Simulation summary

GaFeCo glass (atomic ratio Ga:Fe:Co = 75:18.8:6.2)
functional: r2SCAN meta-GGA
remark: a learned potential made the glass
mass per unit volume: 7.08 g/cm³

B–P–Zr–Li–O glass (18.9 at.% B, 7.8 at.% P, 6.7 at.% Zr, 3.7 at.% Li and 63 at.% O)
functional: r2SCAN+rVV10
remark: a learned potential made the glass
density (d): 2.928 g/cm³
elastic modulus: 68.163 GPa
mean cationic coordination number ⟨CN⟩: 3.986
average bond length: 1.686 Å
formation energy per atom: -2.729 eV per atom

La–Ti–O glass (31.2 at.% La, 7.3 at.% Ti and 61.5 at.% O)
functional: r2SCAN+rVV10
remark: a learned potential made the glass
density (d): 5.905 g/cm³
elastic modulus: 79.871 GPa
mean cationic coordination number ⟨CN⟩: 6.430
average bond length: 2.391 Å
formation energy per atom: -3.651 eV per atom

AgTeSe glass (atomic ratio Ag:Te:Se = 20:56:24)
functional: r2SCAN+rVV10
remark: a learned potential made the glass
density (d): 6.304 g/cm³
elastic modulus: 26.311 GPa
average atomic coordination: 3.390
average bond length: 2.797 Å
formation energy per atom: 0.055 eV per atom

SiTeSe glass (atomic ratio Si:Te:Se = 48:23:29)
functional: r2SCAN+rVV10
remark: a learned potential made the glass
mass per unit volume: 3.63 g/cm³

amorphous Hf59La24Al17 oxide
functional: r2SCAN+rVV10
remark: a learned potential made the glass
mass per unit volume: 7.69 g/cm³

amorphous Si80Zn20 oxide
functional: r2SCAN+rVV10
remark: a learned potential made the glass
density (d): 2.613 g/cm³
elastic modulus: 58.406 GPa
mean cationic coordination number ⟨CN⟩: 3.919
average bond length: 1.681 Å
formation energy per atom: -2.736 eV per atom

Hf–Sr–Sc–O glass (20.3 at.% Hf, 11.5 at.% Sr, 6.5 at.% Sc and 61.8 at.% O)
functional: r2SCAN+rVV10
remark: a learned potential made the glass
density (d): 7.024 g/cm³
elastic modulus: 112.712 GPa
mean cationic coordination number ⟨CN⟩: 6.185
average bond length: 2.249 Å
formation energy per atom: -3.650 eV per atom

Sn–Al–In–O glass (19.2 at.% Sn, 14.5 at.% Al, 2.5 at.% In and 63.8 at.% O)
functional: r2SCAN+rVV10
remark: a learned potential made the glass
density (d): 5.575 g/cm³
elastic modulus: 142.973 GPa
mean cationic coordination number ⟨CN⟩: 5.394
average bond length: 1.986 Å
formation energy per atom: -2.278 eV per atom

Hf–La–Sc–O glass (21.4 at.% Hf, 7.9 at.% La, 6.4 at.% Sc and 64.3 at.% O)
functional: r2SCAN+rVV10
remark: a learned potential made the glass
density (d): 7.802 g/cm³
elastic modulus: 121.158 GPa
mean cationic coordination number ⟨CN⟩: 6.446
average bond length: 2.205 Å
formation energy per atom: -3.773 eV per atom

Sn–Zn–Al–O glass (22.8 at.% Sn, 12.5 at.% Zn, 2.7 at.% Al and 62 at.% O)
functional: r2SCAN+rVV10
remark: a learned potential made the glass
mass per unit volume: 6.21 g/cm³

Hf–Ta–Si–O glass (22.7 at.% Hf, 5.2 at.% Ta, 4.5 at.% Si and 67.5 at.% O)
functional: r2SCAN+rVV10
remark: a learned potential made the glass
density (d): 8.245 g/cm³
elastic modulus: 140.036 GPa
mean cationic coordination number ⟨CN⟩: 6.088
average bond length: 2.050 Å
formation energy per atom: -3.493 eV per atom

CoNiB glass (atomic ratio Co:Ni:B = 52:13:35)
functional: r2SCAN meta-GGA
remark: a learned potential made the glass
density (d): 7.881 g/cm³
average atomic coordination: 11.64
average bond length: 2.315 Å
formation energy per atom: -0.036 eV per atom

AsSeS glass (atomic ratio As:Se:S = 19:37:44)
functional: r2SCAN+rVV10
remark: a learned potential made the glass
mass per unit volume: 3.31 g/cm³

Si–Zr–O–N glass (38 at.% Si, 2.9 at.% Zr, 14.2 at.% O and 45 at.% N)
functional: r2SCAN+rVV10
remark: a learned potential made the glass
mass per unit volume: 3.15 g/cm³

AgSbTeSe glass (atomic ratio Ag:Sb:Te:Se = 15:21:56:8)
functional: r2SCAN+rVV10
remark: a learned potential made the glass
mass per unit volume: 6.28 g/cm³